formula & symmetry & theory & result \\
\hline
tetragonal AgPN$_{2}$ & I$\bar{4}$2d & DFT-HSE06 & calculated direct gap E$_{g}$,dir 4.196 eV \\
monoclinic MgAuZn & Pm & DFT-HSE06 & calculated energy gap 0.00 eV \\